{"compound": "(La, W) co-doped rutile TiO₂ with 2 La and 1 W on Ti sites in 8 formula units", "system": "space group P1, lowest-energy configuration sampled, fully relaxed at zero pressure, a ≤ b in the parent rutile frame", "method": "DFT-LDA", "remark": "not checked against measurements; the rutile cell is partly reconstructed", "lattice constant a [Å]": 4.937, "lattice constant b [Å]": 4.956, "lattice constant c [Å]": 3.230, "volume per formula unit [Å³]": 38.25, "largest deviation of a cell angle from 90° [degrees]": 10.5}
{"compound": "Ga-doped polar orthorhombic Hf₀.₅Zr₀.₅O₂ (Pca2₁) with Ga on 6.25% of cation sites and charge-compensating vacancies on 1.56% of O sites", "system": "(111) film, -1% epitaxial strain, one Hf₁₅Zr₁₅Ga₂O₆₃ SQS supercell", "method": "r²SCAN+rVV10", "remark": "not checked against measurements", "lattice constant a [Å]": 5.221, "lattice constant b [Å]": 5.017, "lattice constant c [Å]": 5.039}
{"compound": "(Mg, V)-codoped AlN in the rocksalt structure (4.17% and 2.08% of cation sites, respectively)", "system": "fully relaxed, single Al₄₅Mg₂VN₄₈ SQS", "method": "r²SCAN+rVV10", "remark": "not checked against measurements", "lattice constant a [Å]": 4.048}
{"compound": "TbScO₃ perovskite", "system": "relaxed to zero stress, Pnma symmetry, referred to the pseudocubic cell with a ≤ b ≤ c", "method": "DFT (PBEsol)", "lattice constant a [Å]": 3.927, "lattice constant b [Å]": 3.927, "lattice constant c [Å]": 3.936, "volume per formula unit [Å³]": 60.62}
{"compound": "(Sc, Ta) co-doped rutile TiO₂ with 2 Sc and 2 Ta on Ti sites in 8 formula units", "system": "lowest arrangement found, stress-free, space group Imma, the ideal rutile cell's axes a ≤ b", "method": "DFT-LDA", "remark": "not checked against measurements", "lattice constant a [Å]": 4.630, "lattice constant b [Å]": 4.630, "lattice constant c [Å]": 3.022, "volume per formula unit [Å³]": 32.39, "largest deviation of a cell angle from 90° [degrees]": 0.6}
{"compound": "polar orthorhombic (Pca21) Hf0.5Zr0.5O2 with La on 3.12% of the cation sites, Gd on 3.12% of the cation sites and compensating vacancies on 1.56% of the O sites", "system": "stress-free, one quasi-random Hf15Zr15LaGdO63 cell", "method": "HSE06 hybrid DFT", "remark": "not checked against measurements", "lattice constant a [Å]": 5.278, "lattice constant b [Å]": 5.067, "lattice constant c [Å]": 5.109}
{"compound": "Be/Ti co-substituted wurtzite GaN with cation-site fractions of 12.5% Be and 12.5% Ti", "system": "fully relaxed, single Ga₃₆Be₆Ti₆N₄₈ SQS", "method": "HSE06 hybrid DFT", "remark": "not checked against measurements", "lattice constant a [Å]": 3.160, "lattice constant c [Å]": 5.088}
{"compound": "polar orthorhombic (Pca21) ZrO2 with Sr on 6.25% of the cation sites and compensating vacancies on 3.12% of the O sites", "system": "(001) film at +2% biaxial strain, one quasi-random Zr30Sr2O62 cell", "method": "DFT-LDA", "remark": "not checked against measurements", "lattice constant a [Å]": 5.338, "lattice constant b [Å]": 5.122, "lattice constant c [Å]": 5.013}
{"compound": "wurtzite AlN alloyed with Zn at 2.08% of the metal sites and O at 2.08% of the non-metal sites", "system": "fully relaxed, single Al₄₇ZnN₄₇O SQS", "method": "r2SCAN meta-GGA", "remark": "not checked against measurements", "lattice constant a [Å]": 3.110, "lattice constant c [Å]": 4.984}
{"compound": "polar Pca2₁ phase of ZrO₂ with 3.12 cat.% Ge", "system": "fully relaxed, single Zr₃₁GeO₆₄ SQS", "method": "r²SCAN+rVV10", "remark": "not checked against measurements", "lattice constant a [Å]": 5.281, "lattice constant b [Å]": 5.051, "lattice constant c [Å]": 5.076}
{"compound": "wurtzite ZnO with Ga on 4.17% of the cation sites and compensating vacancies on 2.08% of the cation sites", "system": "stress-free, one quasi-random Zn45Ga2O48 cell", "method": "r²SCAN+rVV10", "remark": "not checked against measurements", "lattice constant a [Å]": 3.226, "lattice constant c [Å]": 5.187}
{"compound": "rocksalt-structured ZnO with substitutional Be at a cation fraction of 4.17%", "system": "fully relaxed, single Zn₄₆Be₂O₄₈ SQS", "method": "DFT (PBEsol)", "remark": "not checked against measurements", "lattice constant a [Å]": 4.260}
{"compound": "wurtzite AlN with Sc on 25% of the cation sites", "system": "(0001) film at +3% biaxial strain, one quasi-random Al36Sc12N48 cell", "method": "DFT (PBEsol)", "remark": "not checked against measurements", "lattice constant a [Å]": 3.323, "lattice constant c [Å]": 4.790}
{"compound": "rock salt GaN with Sc on 33.3% of the cation sites", "system": "stress-free, one quasi-random Ga32Sc16N48 cell", "method": "r2SCAN meta-GGA", "lattice constant a [Å]": 4.324}
{"compound": "w-AlN:Lu with Lu at 16.7% of cation sites", "system": "(0001) film, -3% epitaxial strain, one Al₄₀Lu₈N₄₈ SQS supercell", "method": "r2SCAN meta-GGA", "remark": "not checked against measurements", "lattice constant a [Å]": 3.115, "lattice constant c [Å]": 5.175}
{"compound": "SrZrO₃ perovskite", "system": "(001) film, biaxial ε_∥ = +1%, SG Pnma, pc axes a ≤ b", "method": "DFT (PBEsol)", "remark": "not checked against measurements", "lattice constant a [Å]": 4.130, "lattice constant b [Å]": 4.130, "lattice constant c [Å]": 4.058, "volume per formula unit [Å³]": 69.23, "mean bond angle at the anions that join octahedra [degrees]": 155.5}
{"compound": "w-AlN:Cr with Cr at 50% of cation sites", "system": "fully relaxed, single Al₂₄Cr₂₄N₄₈ SQS", "method": "DFT (PBEsol)", "remark": "not checked against measurements; an electronic state is unsure", "lattice constant a [Å]": 3.139, "lattice constant c [Å]": 4.960}
{"compound": "NbNiSi", "space_group": "Pnma", "system": "axes b < a < c", "method": "r2SCAN meta-GGA", "lattice constant a [Å]": 6.215, "lattice constant b [Å]": 3.666, "lattice constant c [Å]": 7.052}
{"compound": "rutile TiO2 with 1 Dy for Ti and 1 F for O in 8 formula units", "system": "lowest arrangement found, stress-free, space group Cm, the ideal rutile cell's axes a ≤ b", "method": "r²SCAN+rVV10", "remark": "not checked against measurements", "lattice constant a [Å]": 4.682, "lattice constant b [Å]": 4.682, "lattice constant c [Å]": 3.029, "volume per formula unit [Å³]": 33.16, "largest deviation of a cell angle from 90° [degrees]": 2.9}
{"compound": "wurtzite AlN with Sb on 33.3% of the cation sites", "system": "stress-free, one quasi-random Al32Sb16N48 cell", "method": "r²SCAN+rVV10", "remark": "not checked against measurements", "lattice constant a [Å]": 3.272, "lattice constant c [Å]": 5.341}
{"compound": "Zn/Hf co-substituted wurtzite Al₀.₆₇Sc₀.₃₃N with cation-site fractions of 8.33% Zn and 8.33% Hf", "system": "fully relaxed, single Al₂₄Sc₁₆Hf₄Zn₄N₄₈ SQS", "method": "DFT (PBEsol)", "remark": "not checked against measurements", "lattice constant a [Å]": 3.347, "lattice constant c [Å]": 4.904}
{"compound": "layered hexagonal Ga₀.₇₅Sc₀.₂₅N doped with 50 cat% Al, held flat", "system": "fully relaxed, single Al₂₄Sc₁₂Ga₁₂N₄₈ SQS", "method": "r²SCAN+rVV10", "lattice constant a [Å]": 3.402, "lattice constant c [Å]": 4.346}
{"compound": "zinc-blende phase of AlN in which zinc substitution for 18.8% of the cations is compensated by vacancies on 6.25% of the nitrogen sublattice", "system": "fully relaxed, single Al₃₉Zn₉N₄₅ SQS", "method": "DFT (PBEsol)", "remark": "not checked against measurements", "lattice constant a [Å]": 4.439}
{"compound": "w-GaN:Gd with Gd at 16.7% of cation sites", "system": "(0001) film, -2% epitaxial strain, one Ga₄₀Gd₈N₄₈ SQS supercell", "method": "DFT-LDA", "remark": "not checked against measurements", "lattice constant a [Å]": 3.197, "lattice constant c [Å]": 5.307}
{"compound": "sphalerite-structure AlN:(Mg,Hf) with 16.7 at.% Mg and 16.7 at.% Hf relative to all cations", "system": "fully relaxed, single Al₃₂Mg₈Hf₈N₄₈ SQS", "method": "DFT (PBEsol)", "remark": "not checked against measurements", "lattice constant a [Å]": 4.520}
{"compound": "Sr/Ge co-substituted wurtzite GaN with cation-site fractions of 8.33% Sr and 8.33% Ge", "system": "fully relaxed, single Ga₄₀Sr₄Ge₄N₄₈ SQS", "method": "DFT (PBEsol)", "remark": "not checked against measurements", "lattice constant a [Å]": 3.239, "lattice constant c [Å]": 5.273}
{"compound": "Co-doped polar orthorhombic Hf₀.₅Zr₀.₅O₂ (Pca2₁) with Co on 9.38% of cation sites and charge-compensating vacancies on 4.69% of O sites", "system": "fully relaxed, single Zr₁₅Hf₁₄Co₃O₆₁ SQS", "method": "HSE06 hybrid DFT", "remark": "not checked against measurements", "lattice constant a [Å]": 5.212, "lattice constant b [Å]": 5.050, "lattice constant c [Å]": 5.076}
{"compound": "wurtzite AlN with Ca on 16.7% of the cation sites and Hf on 16.7% of the cation sites", "system": "(0001) film at -2% biaxial strain, one quasi-random Al32Ca8Hf8N48 cell", "method": "r²SCAN+rVV10", "remark": "not checked against measurements", "lattice constant a [Å]": 3.232, "lattice constant c [Å]": 5.244}
{"compound": "polar Pca2₁ phase of HfO₂ with 3.12 cat.% C", "system": "fully relaxed, single Hf₃₁CO₆₄ SQS", "method": "DFT-LDA", "remark": "not checked against measurements", "lattice constant a [Å]": 5.180, "lattice constant b [Å]": 4.983, "lattice constant c [Å]": 5.001}
{"compound": "layered hexagonal AlN doped with 37.5 cat% Sc, held flat", "system": "fully relaxed, single Al₃₀Sc₁₈N₄₈ SQS", "method": "DFT-LDA", "lattice constant a [Å]": 3.426, "lattice constant c [Å]": 4.238}
{"compound": "perovskite SrTiO₃:Zr (2 Zr_Ti per 8 f.u.)", "system": "stress-free SQS, single configuration, sp. gr. Cc, pseudocubic c ≥ b ≥ a", "method": "DFT (PBEsol)", "remark": "not checked against measurements", "lattice constant a [Å]": 3.943, "lattice constant b [Å]": 3.943, "lattice constant c [Å]": 3.960, "volume per formula unit [Å³]": 61.56, "mean bond angle at the anions that join octahedra [degrees]": 164.9, "largest deviation of a cell angle from 90° [degrees]": 0.2}
{"compound": "Mg/Ti co-substituted Al₀.₆₇Sc₀.₃₃N in the layered hexagonal phase, kept flat, with cation-site fractions of 2.08% and 2.08%, respectively", "system": "fully relaxed, single Al₃₀Sc₁₆TiMgN₄₈ SQS", "method": "r²SCAN+rVV10", "remark": "not checked against measurements", "lattice constant a [Å]": 3.438, "lattice constant c [Å]": 4.285}